Computed values

## adsorbate-free cubic-phase TaN(100) with structural distortion, surface Ta atom (bonded to 5 N, and to F of the adsorbate; 0.5 Å below the adsorbate-free surface's top heavy atom; one of 3 alike) beside reacted ClF3 (split into Cl (on Ta) and 3 × F (on Ta)), θ = 0.65 nm⁻²
r2SCAN ΔSCF on r2SCAN+rVV10 geometries results
remark: its lab check passed, but had no case like this; the thin slab distorts; the surface is metastable, as it has a lower form; the slab is probably too thin, so it may be 0.4 eV off; other products may be lower
Ta 4f7/2 binding energy shift relative to the substrate peak: 0.35 eV
initial-state term of ΔE_B(Ta 4f7/2) relative to the substrate line: 0.15 eV
final-state (screening) contribution to the Ta 4f7/2 binding energy shift from the substrate line: 0.20 eV